DFT results

Calculations on the first transition state in the aqueous cleavage of the Ge-Ge bond of Ge(GeH3)3-GeH3 (a cluster model of germanium) by water (helped by NH3) (3 further explicit waters, etchant at 1 mol/L, direct path with no adduct; at this point: Ge-O forms, Ge-Ge breaks and 2 H transfers) with B3LYP-D4/C-PCM yield a Ge-Ge bond distance (bond to the leaving group) of 2.752 angstrom, a magnitude of the imaginary vibrational frequency of 56 1/cm, a d(Ge–O) of the forming bond of 2.112 angstrom and a forming bond–leaving group bond angle of 178 °. With B3LYP-D4/C-PCM, we obtain for the second intermediate in the aqueous oxidation of the Ge-Ge bond of GeH2(OH)-GeH3 (a cluster model of germanium) by H2O2 with HCl (3 further explicit waters, etchant at 1 mol/L, its parts already together, multistep oxidation; at this point: adduct) a Ge-Ge bond distance (bond to the leaving group) of 2.439 angstrom. With B3LYP-D4/C-PCM, we obtain for the first intermediate in the aqueous cleavage of the Ge-Ge bond of Ge(OH)2F-GeH3 (a cluster model of germanium) by F⁻ (3 further explicit waters, etchant at 1 mol/L, associative path; at this point: adduct) a Ge-Ge bond distance (bond to the leaving group) of 2.438 angstrom.